Calculated properties

cubic W3Rh (Pm-3m, No. 221) by GGA-PBEsol → volume 15.2 Å3/atom
Y2C electride (R-3m), +1.6% biaxial strain in the (0001) plane by GGA-PBEsol (remark: without LO-TO splitting) → highest Γ-point phonon frequency 376 cm-1
tetragonal AuMnSb (P4/nmm, No. 129) by GGA-PBEsol (remark: not the ground state) → net magnetic moment μ 1.04 μ_B/atom
tetragonal ordered CaSe0.5Te0.5 (P4/mmm, No. 123) by PET-MAD-S 1.6 (machine-learned potential) → volume 29.4 Å3/atom
tetragonal Ti3Ag (P4/mmm, No. 123) by r2SCAN meta-GGA → E_form -0.01 eV per atom
CaCd2Zn2Te5 (R3m), +1.5% uniaxial strain along [0001] by GGA-PBEsol → wavenumber of the lowest-lying optical phonon at the Brillouin zone centre (negative if imaginary) 10.72 cm-1
hexagonal Ca3Mg3Ga2 (P-62m, No. 189) by GGA-PBEsol → density of states within about 0.2 eV of the Fermi energy 0.545 states/eV per atom, Hill shear modulus 15.34 GPa, modulus of elasticity (Hill average) 40.15 GPa, C11 54.93 GPa, C12 24.90 GPa, C13 29.34 GPa
trigonal Cd2OS (P3m1, No. 156), external pressure of 0.5 GPa by GGA-PBEsol → volume 20.0 Å3/atom
monoclinic NbWTe4 (P2/m, No. 10) by rVV10 → crystallographic density Dx 7.948 g/cc, mean nearest-neighbour distance 2.798 Å, a-axis lattice constant 6.318 Å, b-axis length 3.648 Å, c-axis length 7.437 Å, ∠(a, c) of the conventional cell 106.4 °
rhombohedral VMo2CrO6 (R3, No. 146), external pressure of 8 GPa by HSE12s → density of states within about 0.2 eV of the Fermi energy 0.311 states/eV per atom
trigonal TlSnGaF6 (P3, No. 143) by HSE06 hybrid DFT → computed min. direct gap 5.503 eV
trigonal InAlMo2O8 (P-3m1, No. 164), +1% equibiaxial strain in (0001) by r2SCAN meta-GGA → strain energy Es 1.785 meV/atom, ⟨σ∥⟩ (tension positive) 1.760 GPa